Computed values

Compound	Symmetry	Case	Functional	Remark	Result
Ca2Ga2O5	Ima2	Cu replacing Ca (CuCa), substituted fraction x = 1/8	PBEsol+U+D3	-	total spin magnetic moment of the cell 1 Bohr magnetons; largest local magnetic moment (spin contribution) 0.645 Bohr magnetons
RbAmCO5	P63/mmc	neutral C vacancy, 48-atom cell	LDA+U	-	total spin magnetic moment of the cell 20 Bohr magnetons; largest local magnetic moment (spin contribution) 3.306 Bohr magnetons
HfFe4Pt	F-43m	neutral Hf vacancy defect (VHf), 24-atom host supercell	LDA	doubtful	total spin magnetic moment of the cell 33.85 Bohr magnetons
YSc2AlO6	R3	Sn replacing Al (SnAl), substituted fraction x = 1/4	r2SCAN	-	total spin magnetic moment of the cell 1 Bohr magnetons; largest local magnetic moment (spin contribution) 0.224 Bohr magnetons